DFT results

Within r2SCANh, triclinic ZnInGaSe3Te [P1, No. 1] (P1 ordered phase, 50% dissimilar pairs) (remark: doubtful: it includes the strain energy of another functional's geometry) is found to have an E − E(P1 order, 100% unlike pairs) of 11.65 meV/atom.